DFT results

compound  symmetry  theory  vt (polycrystal) [km/s]  elastic-constant Debye temperature TD [K]
ordered Sc0.5In0.5N  P2/m, No. 10  PBEsol  4.158  602.5
Ta3VSn4  Amm2, No. 38  PET-OMat-S (machine-learned potential)  1.796  213.7
ordered MnAl0.25In0.75  I4/mmm, No. 139  MACE-MPA-0 (machine-learned potential)  2.376  309.1
Be2SiGeP3Sb  P1  PBEsol  3.959  492.6
Sr2Hf2ZrO8  C2/m, No. 12  MACE-MPA-0 (machine-learned potential)  2.614  348.5
HfSi  Cmcm  PBEsol  3.093  400.5
MgCdHgTe3  Imm2  PBEsol  1.496  154.6
Y2CoRh2Ge  C2/m, No. 12  PET-OMat-S (machine-learned potential)  2.363  305.7
Ru4Hf3Si  Im-3m, No. 229  PET-OMAD-S (machine-learned potential)  3.017  401.6
Al3In3P4As2  P3m1, No. 156  r2SCAN  3.124  359.9
Au2Pd2In  C2/m  PBEsol  1.513  200.6
Na3Sr3Zn3Bi2As  Imm2, No. 44  PET-OMat-S (machine-learned potential)  1.712  185.2
Li3MgLa2Pd4  C222  PBEsol  1.747  217.4
Cs2SrSn2Se2S2  C2/m  PBEsol  1.296  135.9
HgBiOSe  C2, No. 5  PBEsol  1.417  167.9
Li2MgCl4  Cmmm, No. 65  WC  2.827  346.2
Cs4TlICl4  I4/m, No. 87  PET-OMat-S (machine-learned potential)  1.220  113.8
Fe2RuAl3  P4/mmm, No. 123  PBEsol  4.051  583.4
RbSnInF6  P1, No. 1  PBEsol  1.424  179.1
Zr2AuGa  Cmmm  HSE06  2.306  287.3
Ta6NiPt  Pm-3, No. 200  HSE06  2.573  334.2
Ba3Cu2AgO6  C2/m, No. 12  MACE-MPA-0 (machine-learned potential)  2.718  355.1
ZnCd3SeTe3  Pmm2, No. 25  PBEsol  1.662  177.0
ZnCd2Te3  Cmc21, No. 36  PET-MAD-S 1.6+D3(BJ) (machine-learned potential)  1.618  170.2